Calculated properties

Q: What does HSE06 ΔSCF on r²SCAN+rVV10 geometries give for an N atom (bonded to 2 H and N, and to Hf of the surface; donating an H bond to O) of intact adsorbed N2H4 on surface-hydroxylated m-HfO2(001) (7.6 OH_br/nm²) (at a coverage of 0.95/nm²) (remark: its lab check passed, but had no case like this)?
A: The N 1s core-level binding energy (CLBE, from the surface's pre-adsorption vacuum level, aligned to one measured peak) is 405.84 eV.

Task: estimate the transition-state theory on rev-vdW-DF2//r²SCAN+rVV10 result for the etch step (*Ge)(*GeCl)(*Si)SiCl → (*Ge)(*Si)SiCl2 + *Ge (Cl moving from its neighbour; once the site has reacted with 1 Cl2) on bare Si0.5Ge0.5(100), with buckled dimers (p(2×2)) (1.22 nm² cell) (remark: r2SCAN+rVV10 missed its lab check on barriers; one random arrangement of the alloy).
Answer: decadic logarithm of the rate coefficient in s⁻¹ for passage over the barrier at 25 °C -4.7, decadic logarithm of the rate coefficient in s⁻¹ for passage over the barrier at 250 °C 2.9 and decadic logarithm of the rate coefficient in s⁻¹ for passage over the barrier at 600 °C 6.9

Task: estimate the G0W0@r²SCAN + r²SCAN relaxation energies result for Ru at an interstitial site (Ru_i) in orthorhombic lead zirconate (remark: a lower state may be missing; less sure for a partly filled d or f shell; a charge may not be stable; the host's gap is unsure; not converged with the cell's size; not checked against measurements).
Answer: charge-state transition level (2-/4-) referenced to the VBM 3.86 eV

Q: What does harmonic transition-state theory on r²SCAN+rVV10//rev-vdW-DF2 give for H transfer to the surface (SiHI2* → SiI2* + H*) on the Si-terminated Mo3Si(110) slab with a preadsorbed N layer of 14.8 atoms nm⁻² (1.35 nm² of surface per periodic cell) (remark: the same calculation in rev-vdW-DF2 missed its lab check on clean surfaces' barriers; the surface itself rearranges; the layer rearranges into a lower form than its reference; the layer has a lower arrangement that the search missed; counts from the reactant's rearranged layer; the top may be too high, as its layer is in a higher form than the reactant's; may include a further rebuilding of the surface)?
A: The log10 of the rate constant of the forward reaction in s⁻¹ at 200 °C is 6.9, the log10 of the rate constant of the forward reaction in s⁻¹ at 300 °C is 8.1 and the log10 of the rate constant of the forward reaction in s⁻¹ at 400 °C is 8.9.

Q: What does r2SCAN meta-GGA give for an As dangling bond (backed by one As, one Ga and one In) near the interface of Al2O3 on As-terminated In0.5Ga0.5As(001) (1.3 Å into the In0.5Ga0.5As from interface 1, the upper As-terminated (001) face of In0.5Ga0.5As against Al2O3, total charge 0, reaction: As• + NH3 → As-NH2 + H) (remark: one path at one site in one model; the released atom ends up bonded, not free; an end point may not be fully relaxed; may include a change elsewhere in the stack; more than one step, with one saddle converged; the path dips below its end; not checked against measurements)?
A: The reverse barrier is 0.61 eV.

Task: estimate the ωB97M-V/SMD//B3LYP-D4 result for the aqueous oxidation of the Si-Si bond of Si(OH)3-Si(GeH3)3 (a cluster model of SiGe) by peracetic acid (3 further explicit waters, etchant at 1 mol/L, multistep oxidation) (remark: this method missed its lab check).
Answer: electronic energy of the pre-reaction complex with respect to the separated reactants -57.5 kJ/mol, ΔE_elec of TS1 (Si–O formation, H transfer) vs. separated reactants 7.0 kJ/mol, ΔE_elec of the first intermediate (adduct) vs. separated reactants -12.4 kJ/mol, electronic energy ΔE of the second TS (transfer of H) measured from the separated reactants -11.7 kJ/mol, relative electronic energy of the second intermediate (adduct, separated reactants set to zero) -28.0 kJ/mol and electronic energy of the third transition state relative to the separated reactants (Si-O forms, Si-Si breaks, O-O breaks and H transfer) 0.4 kJ/mol

Task: estimate the optB88-vdW//rev-vdW-DF2 result for the surface reaction WOF4* + Si* ⟶ WOF3* + SiF* over Si-terminated tetragonal WSi2(112) with 14.5 nm⁻² of preadsorbed Si (1.24 nm² of surface per periodic cell) (remark: the same calculation in rev-vdW-DF2 missed its lab check on clean surfaces' barriers; an adsorbed state may be short-lived; the surface itself rearranges; the layer rearranges into a higher form than its reference, and a lower one may exist; the search may have missed a lower arrangement of the layer).
Answer: activation energy Ea (reference: reactants adsorbed separately) 1.05 eV

Q: What does HSE06-D3(BJ)//r²SCAN+rVV10 give for the reaction Sr* + 2 F* + PEt3(g) → Sr vacancy + SrF2(PEt3)(g) at a top Sr atom (originally bonded to 7 F) on SrF2(111) slab (simulation cell with a 1.29 nm² cross-section parallel to the surface) (remark: not checked against measurements)?
A: The energy of the overall reaction per atom removed is 5.76 eV.